Crystal  Space group  Theory  Result
Heusler Ni$_2$FeGa  -  r2SCAN  E$_{form}$ -0.23 eV per atom
Ta$_2$PdGa$_3$  P6$_3$/mmc, #194  r2SCAN  free-carrier plasma frequency 3.15 eV; rms Fermi velocity ⟨v_F²⟩^(1/2) 4.17 ×10⁵ m/s; product of resistivity and mean free path 22.6 ×10⁻¹⁶ Ω m²; minimum plasma frequency 2.74 eV; largest principal plasma frequency 3.83 eV; resistivity × MFP along the best axis 15.5 ×10⁻¹⁶ Ω m²